Computed values

Na2GeO3 (space group Cmc21), +1.5% biaxial strain in the (001) plane
functional: HSE06@PBE
calculated minimum direct band gap: 5.064 eV

rhombohedral aluminum carbide, +1% strain applied along the [0001] axis
functional: PBEsol
calculated minimum direct band gap: 1.930 eV